Calculated properties

According to DFT (r2SCAN), the (310) surface plane of CaLa8Ir4 (I4/m) has an electron work function of 2.55 eV.
According to DFT (r2SCAN), the (20-21) surface plane of MnBe2 (P6_3/mmc) has an electron work function of 4.64 eV.
According to DFT (r2SCAN), the (221) surface of Nb4NiSi (P4/mcc) (no spin) has an electron work function of 4.10 eV.
At the DFT (r2SCAN) level, the (100) surface of CaAuCd (Pnma) shows an electron work function of 2.87 eV.